Simulation summary

r2SCAN gives a (001) slab of scheelite-type CsTcO4 (space group #88) (10.4 Å thin film) a mean distance to the nearest neighbour of 1.943 Å, a distance between the film's outermost nuclei of 8.894 Å and a shortest distance between two atoms of 1.706 Å.
PET-OMat-S (machine-learned potential) gives Si substituting for As (site 1 of 2) in Ga5N2As2Sb (space group R3m) (1 in 8) a substitution energy of 0.97 eV.
r²SCAN+SOC gives the (110) surface of Sc4SbBi3 (space group P2/c) (10.6 Å film) a density of states within about 0.2 eV of the Fermi level of 0.168 states/eV per atom.
HSE06 predicts that a (10-10) slab of Mg3IrCu2 (space group #164) (3.8 Å thin film) has a work function of 3.08 eV.
PBEsol predicts that Sb substituting for Po in Cs2PoCl2Br4 (space group I4/mmm) (1 in 4) has a net spin moment of the cell of 1 μB and a largest spin moment on one atom of 0.177 μB.
r²SCAN+SOC gives the (100) surface of Zr4Ag3 (space group I4/mmm) (8.4 Å film) a density of states within about 0.2 eV of the Fermi level of 0.995 states/eV per atom.
r²SCAN+D3(BJ)-ATM gives a (010) slab of In2Ga3P2Sb3 (space group #8) (6.4 Å thin film) a surface energy of 0.68 J/m².
PBEsol gives a neutral aluminum vacancy (VAl) in Ti9InAl2 (space group #123) (24-atom simulation cell) a density of states within about 0.4 eV of the Fermi level of 1.313 states/eV per atom.
optB88-vdW gives ZnPbTi4N2 (space group #187) a density of states within about 0.4 eV of the Fermi level of 0.598 states/eV per atom.
PBEsol gives a neutral oxygen vacancy (VO) (site 3 of 5) in Cd5B3O9Cl (space group #8) (pure-element reservoirs, 36-atom supercell) a formation energy of 4.52 eV.
HSE06 predicts that V2PdAgS4 (space group #164) has a calculated band gap of 0.00 eV.
r2SCAN predicts that the (100) surface of Ba2Mg6In (space group C2/m) (15.9 Å film) has a work function of 2.63 eV.